Computed values

According to PET-OMAD-S (machine-learned potential), ordered Ge<sub>0.125</sub>Si<sub>0.875</sub> in Cmm2 (at 4.5 gigapascals) has a lowest optical phonon at the zone centre (negative if imaginary) of 90.31 cm⁻¹. According to r2SCAN, antiperovskite Ca<sub>3</sub>NBi has a lowest optical phonon at the zone centre (negative if imaginary) of 103.1 cm⁻¹. At the r2SCAN level, damiaoite (PtIn<sub>2</sub>) (-2% isotropic strain within the (001) plane) shows a lowest optical phonon at the zone centre (negative if imaginary) of 129.2 cm⁻¹. According to PBEsol, YScAl<sub>2</sub>N<sub>4</sub> in R-3m has a lowest optical phonon at the zone centre (negative if imaginary) of 110.2 cm⁻¹.